Simulation summary

crystal, case, method, remark, interatomic distance between bonded I and C atoms [Å], minimum adsorbate–substrate bond length d(I–Ru) [Å], maximum bond length r_max(I–Ru_surf) [Å], height h above the top non-H atom of the adsorbate-free slab [Å]
clean Ru(0001), "I atom (bonded to C, and to 3 Ru of the surface) of intact adsorbed EtI, coverage 0.99 per nm²", r²SCAN+rVV10, "at best metastable, as a reacted form is lower", 2.26, 2.68, 3.24, 2.3